Computed values

1. reaction Mo(cyclo[CCHCHCHCH])(Cp)* → Mo(Cp)* + cyclo[CCHCHCHCH]* on Si-terminated Mo3Si(110): optB88-vdW//rev-vdW-DF2 (remark: the same calculation in rev-vdW-DF2 missed its lab check) activation barrier from the adsorbed reactant 0.92 eV
2. aqueous cleavage of the Si-Si bond of Si(OSiH3)2(SiH3)-SiH3 (a cluster model of silicon under its native oxide) by HF, 3 further explicit waters, etchant at 1 mol/L, associative path: r2SCAN-D4/SMD//B3LYP-D4 (remark: this method missed its lab check; the change with temperature is unreliable) log10 of the Eyring rate per bond in s⁻¹ (80 °C, 1 mol/L of etchant) -0.4